ordered W<sub>0.125</sub>Mo<sub>0.875</sub>N in Pmm2, P atom occupying a N lattice site (P<sub>N</sub>) (site 3 of 4), dopant: P, 12.5% / DFT-r2SCAN / density of states within about 0.4 eV of the Fermi level: 0.413 states/eV per atom
ordered Hf<sub>0.75</sub>Zr<sub>0.25</sub>S<sub>2</sub> in P-3m1, Ta atom occupying a Hf lattice site (Ta<sub>Hf</sub>) (site 1 of 2), 1/9 substitution / rVV10 / substitution energy: 2.1 eV